Compound, Symmetry, Theory, K0 [GPa]
Cd₃HgZn₃Se₇, "R3m, rhombohedral", PET-MAD-S 1.6 (machine-learned potential), 52
LaPtNi, "Imma, orthorhombic", DFT-PBEsol, 141